DFT results

Within r2SCAN, Au3PtIr2La6 (space group C2/m, #12) is found to have a formation energy per atom of -0.93 eV/atom.
Within r2SCAN, MgAg2ZnAl (space group P3m1) is found to have a formation energy per atom of -0.06 eV/atom.